Simulation summary

Task: estimate the HSE06 result for Ca4BiS2Cl (I4/mmm).
Answer: calculated Eg (direct) 1.975 eV, polycrystalline shear modulus in the Voigt-Reuss-Hill approximation 29.34 GPa, isotropic Young's modulus in the Voigt–Reuss–Hill (VRH) scheme 71.98 GPa, elastic constant C11 100.9 GPa, elastic constant C12 18.30 GPa and elastic constant C13 18.05 GPa